Calculated properties

Q: What does r2SCAN give for a (21-30)-oriented InGaO3 II surface?
A: The surface energy is 1.36 J/m2.